Simulation summary

According to mBEEF, Rb2ZnCdOSe2 (space group Cm) has a hole mass (harmonic mean over directions) of 0.789 m_e.